* SnPd3Te6 (space group R3m): DFT (PBEsol) density ρ 8.227 g/cm³, mean distance to the closest neighbouring atom 2.729 Å, a 4.044 Å, cell parameter along the c axis 51.46 Å, average Sn-site bond length (6 nearest neighbors) 2.904 Å
* In4GaPAs4 (space group No. 44): DFT (r2SCAN) density ρ 5.340 g/cm³, mean distance to the closest neighbouring atom 2.547 Å, a 4.220 Å, unit cell dimension b 21.21 Å, cell parameter along the c axis 5.973 Å, average Ga-site bond length (4 nearest neighbors) 2.464 Å
* Pb4Nb2O9 (space group No. 176): hybrid DFT (HSE06) density ρ 7.942 g/cm³, mean distance to the closest neighbouring atom 2.104 Å, a 5.917 Å, cell parameter along the c axis 15.98 Å, d_avg (Pb site to first-shell neighbours) 2.719 Å
* ScSeCl (space group No. 59): HSE06+D3 density ρ 3.478 g/cm³, mean distance to the closest neighbouring atom 2.565 Å, a 3.749 Å, unit cell dimension b 5.354 Å, cell parameter along the c axis 7.583 Å, average Se-site bond length (4 nearest neighbors) 2.690 Å
* YFeO3 (space group R-3c): DFT (r2SCAN) density ρ 5.631 g/cm³, mean distance to the closest neighbouring atom 2.040 Å, a 5.504 Å, cell parameter along the c axis 13.00 Å, average Y-site bond length (3 nearest neighbors) 2.203 Å [observed: YFeO3 (perovskite, Pnma): density = 5.667 g/cm³ (from unit-cell volume)]
* Nb3Al4 (space group No. 139): DFT (r2SCAN) density ρ 5.447 g/cm³, mean distance to the closest neighbouring atom 2.755 Å, a 3.292 Å, cell parameter along the c axis 21.76 Å, average Nb-site bond length (14 nearest neighbors) 2.979 Å
* ScNi4Co (space group No. 216): DFT (PBEsol) density ρ 7.801 g/cm³, mean distance to the closest neighbouring atom 2.462 Å, a 6.607 Å, average Co-site bond length (16 nearest neighbors) 2.768 Å
* Na2WBr6 (space group No. 225): DFT (r2SCAN) density ρ 4.404 g/cm³, mean distance to the closest neighbouring atom 2.759 Å, a 10.23 Å, average Na-site bond length (12 nearest neighbors) 3.616 Å
* Be2Si2SbAs3 (space group No. 5): hybrid DFT (HSE06) density ρ 4.345 g/cm³, mean distance to the closest neighbouring atom 2.301 Å, a 12.12 Å, unit cell dimension b 5.441 Å, cell parameter along the c axis 5.445 Å, angle β between the conventional lattice vectors a and c 116.4 °
* MgZn4S3Se2 (space group No. 119): DFT (PBEsol) density ρ 4.248 g/cm³, mean distance to the closest neighbouring atom 2.376 Å, a 3.898 Å, cell parameter along the c axis 27.78 Å, average Mg-site bond length (4 nearest neighbors) 2.533 Å
* Y2Hf3N4 (space group No. 164): DFT (r2SCAN) density ρ 10.06 g/cm³, mean distance to the closest neighbouring atom 2.288 Å, a 3.298 Å, cell parameter along the c axis 13.48 Å, average Y-site bond length (6 nearest neighbors) 2.430 Å
* Mn3Ir2PdNi6 (space group Pmm2): DFT (PBEsol) density ρ 11.81 g/cm³, mean distance to the closest neighbouring atom 2.524 Å, a 3.592 Å, unit cell dimension b 3.636 Å, cell parameter along the c axis 10.85 Å, average Mn-site bond length (12 nearest neighbors) 2.556 Å
* CF2OS (space group No. 14): rVV10 density ρ 2.139 g/cm³, mean distance to the closest neighbouring atom 1.410 Å, unit cell dimension b 9.246 Å, angle β between the conventional lattice vectors a and c 117.2 °, d_avg (F site to first-shell neighbours) 1.509 Å
* Rh5GaP (space group P4/mmm): DFT (r2SCAN) density ρ 10.48 g/cm³, mean distance to the closest neighbouring atom 2.463 Å, a 3.908 Å, cell parameter along the c axis 6.383 Å, d_avg (Rh site to first-shell neighbours) 2.577 Å
* FeCo3Zn4 (space group No. 123): DFT (PBEsol) density ρ 8.771 g/cm³, mean distance to the closest neighbouring atom 2.530 Å, a 2.553 Å, cell parameter along the c axis 14.35 Å, average Zn-site bond length (8 nearest neighbors) 2.534 Å
* Fe5Sn2Si (space group No. 65): DFT (PBEsol) (remark: not the ground state) density ρ 9.028 g/cm³, mean distance to the closest neighbouring atom 2.471 Å, a 5.767 Å, unit cell dimension b 12.04 Å, cell parameter along the c axis 5.770 Å, average Sn-site bond length (14 nearest neighbors) 2.776 Å
* U2NiAgSn2 (space group No. 187): DFT (PBEsol) density ρ 12.32 g/cm³, mean distance to the closest neighbouring atom 2.736 Å, a 4.866 Å, cell parameter along the c axis 5.785 Å, average Ag-site bond length (11 nearest neighbors) 3.055 Å
* MnPdPtO6 (space group No. 163): r²SCAN+rVV10 density ρ 7.556 g/cm³, mean distance to the closest neighbouring atom 1.947 Å, a 5.225 Å, cell parameter along the c axis 8.412 Å
* HfZrIn6 (space group No. 123): DFT (r2SCAN) density ρ 8.978 g/cm³, mean distance to the closest neighbouring atom 3.051 Å, a 4.314 Å, cell parameter along the c axis 19.05 Å
* Mg2Sc6O (space group No. 225), (001)-plane biaxial strain: -2.4%: DFT (r2SCAN) density ρ 3.031 g/cm³, mean distance to the closest neighbouring atom 2.420 Å, shortest Mg nearest-neighbour distance 3.140 Å, distance from magnesium to the furthest atom in its first coordination sphere 3.214 Å, lattice strain Δd/d_0 of the (001) planes 2.190 %
* Pb2CoO2Cl2 (space group I4/mmm): r²SCAN+rVV10 density ρ 7.559 g/cm³, mean distance to the closest neighbouring atom 2.389 Å, a 4.058 Å, cell parameter along the c axis 15.38 Å, average Pb-site bond length (4 nearest neighbors) 2.616 Å
* Cr2GeN (space group P63/mmc): DFT (r2SCAN) density ρ 6.681 g/cm³, mean distance to the closest neighbouring atom 2.191 Å, a 2.968 Å, cell parameter along the c axis 12.42 Å, average Cr-site bond length (3 nearest neighbors) 2.047 Å
* Rh4Zn3P (space group I4/mmm): DFT (r2SCAN) density ρ 10.19 g/cm³, mean distance to the closest neighbouring atom 2.534 Å, a 4.168 Å, cell parameter along the c axis 11.98 Å, average P-site bond length (8 nearest neighbors) 2.514 Å
* Mo2FeTe4 (space group No. 2): hybrid DFT (HSE06) density ρ 7.306 g/cm³, mean distance to the closest neighbouring atom 2.578 Å, a 6.983 Å, unit cell dimension b 6.985 Å, cell parameter along the c axis 7.119 Å, average Fe-site bond length (9 nearest neighbors) 2.635 Å